C1 N4 Si2 [Aea2], Cu_i by r2SCAN (remark: the spin is unsure; a lower state may be missing) → Cu local moment for q = -2 (PAW sphere) 0.18 μ_B